DFT results

| crystal | case | functional | remark | result |
|---|---|---|---|---|
| hydroxylated monoclinic HfO2(-111) surface (2.3 terminal OH/nm², 2.3 bridging OH/nm²) | surface O atom (bonded to 3 Hf, and to Ta of the adsorbate; 1.3 Å below the adsorbate-free surface's top heavy atom) beside the adsorbed product of the step O-H* + Ta(NtBu)(NEt2)3 → O-Ta(NtBu)(NEt2)2* + HNEt2, coverage 0.76 per nm² | PBEsol ΔSCF on r2SCAN+rVV10 geometries | its lab check passed, but had no case like this; the product may have lower forms | O 1s core ionization energy (relative to the vacuum level of the surface with no adsorbate, calibrated using one experimental peak) 535.31 eV; O 1s BE shift from the substrate signal -0.03 eV |
| a 4-atom Al cluster on α-cristobalite SiO2(101) with 2.4 OSiMe3 and 2.4 OH per nm² | unreacted with the surface | DFT (PBEsol) | the same calculation in r2SCAN+rVV10 missed its lab check; may include a change of the surface itself; an atom lies within the surface; rests on an intact structure that is metastable against reacting with the surface; the flat form isn't level | energy difference between heaped or upright and flat-lying structures (former minus latter) -0.49 eV |